DFT results

Task: estimate the r2SCAN meta-GGA result for orthorhombic Hf5Ru8In5 (Cmmm).
Answer: net spin moment 0.00 μ_B/atom

Task: estimate the r2SCAN meta-GGA result for rhombohedral copper(I) hexafluoroarsenate (R-3).
Answer: net spin moment 0.00 μ_B/atom

Task: estimate the r2SCAN meta-GGA result for trigonal HfZr2Al12C12 (P-31m).
Answer: net spin moment 0.00 μ_B/atom

Q: What does r²SCAN+rVV10 give for monoclinic MoTe2O7 (P21/c)?
A: The net spin moment is 0.00 μ_B/atom.

Q: What does r2SCAN meta-GGA give for orthorhombic CrPaO5 (Pbcm)?
A: The net spin moment is 0.00 μ_B/atom.

Q: What does r²SCAN+rVV10 give for triclinic Mg3ZnBeTe5 (P1)?
A: The net spin moment is 0.00 μ_B/atom.

Task: estimate the r2SCAN meta-GGA result for tetragonal Mn4Fe3CuAs4 (P-42m).
Answer: net spin moment 0.67 μ_B/atom

Q: What does GGA-PBEsol give for Hf6Sn3C4 (P-6m2)?
A: The net spin moment is 0.00 μ_B/atom.

Q: What does r2SCAN meta-GGA give for hexagonal AlSi2C2N (P63mc)?
A: The net spin moment is 0.00 μ_B/atom.

Q: What does r²SCAN+U give for beta-manganese(II) pyrovanadate?
A: The net spin moment is 0.91 μ_B/atom.

Task: estimate the r2SCAN meta-GGA result for cubic Ho5Th3Os2Al2 (F-43m) (remark: 4f moments left out; the magnetic order is undecided).
Answer: net spin moment 0.06 μ_B/atom

Task: estimate the r²SCAN+D4 result for Sc6TaTe7I7 (P-3) (remark: the magnetic order is undecided).
Answer: net spin moment 0.00 μ_B/atom

Q: What does r2SCAN meta-GGA give for tetragonal AgZn2GaS4 (I-42m)?
A: The net spin moment is 0.00 μ_B/atom.

Q: What does r2SCAN meta-GGA give for tetragonal HfTaPb (P4/nmm)?
A: The net spin moment is 0.00 μ_B/atom.

Task: estimate the r2SCAN meta-GGA result for monoclinic Ga2BAs3 (Cc).
Answer: net spin moment 0.00 μ_B/atom

Task: estimate the r²SCAN+rVV10 result for monoclinic zirconium tungstate (C2).
Answer: net spin moment 0.00 μ_B/atom

Task: estimate the r2SCAN meta-GGA result for tetragonal Li2Cd29Sn2Te32 (P-4m2).
Answer: net spin moment 0.00 μ_B/atom

Task: estimate the r2SCAN meta-GGA result for rhombohedral Pd6Ga2Al5 (R-3m).
Answer: net spin moment 0.00 μ_B/atom

Task: estimate the r²SCAN+rVV10 result for monoclinic In2GaAl14Sb17 (Cm).
Answer: net spin moment 0.00 μ_B/atom

Task: estimate the revTPSS result for D023-ZrGa3.
Answer: net spin moment 0.00 μ_B/atom

Q: What does r²SCAN+rVV10 give for monoclinic TlPbCdBr5 (P21/c)?
A: The net spin moment is 0.00 μ_B/atom.

Task: estimate the r2SCAN meta-GGA result for orthorhombic Y5AgAlBi (Fmmm).
Answer: net spin moment 0.00 μ_B/atom

Q: What does r2SCAN meta-GGA give for trigonal Cs6Pb6Ti4Si2O21 (P-31m)?
A: The net spin moment is 0.00 μ_B/atom.

Task: estimate the r2SCAN meta-GGA result for hexagonal YZrWOs3 (P63mc).
Answer: net spin moment 0.00 μ_B/atom

Task: estimate the r²SCAN+rVV10 result for tetragonal ordered Hg0.8Cd0.2Se (I-4m2).
Answer: net spin moment 0.00 μ_B/atom

Task: estimate the rev-vdW-DF2 result for orthorhombic carbon dioxide (Pnma).
Answer: net spin moment 0.00 μ_B/atom

Q: What does r2SCAN meta-GGA give for hexagonal ditungsten nitride (P63/mmc)?
A: The net spin moment is 0.00 μ_B/atom.

Q: What does r²SCAN+rVV10 give for rhombohedral Ge31TcTe8Se24 (R3m)?
A: The net spin moment is 0.00 μ_B/atom.

Task: estimate the r2SCAN meta-GGA result for tetragonal IrZn2 (I4/mmm).
Answer: net spin moment 0.00 μ_B/atom

Q: What does r2SCAN meta-GGA give for Nd4SmTbTa2N8 (C2) (remark: 4f moments left out)?
A: The net spin moment is 0.00 μ_B/atom.

Task: estimate the r2SCAN meta-GGA result for CsIr4Ga2Si2 (P4/mmm).
Answer: net spin moment 0.00 μ_B/atom

Task: estimate the r2SCAN meta-GGA result for orthorhombic WIr8Tl (Cmcm).
Answer: net spin moment 0.00 μ_B/atom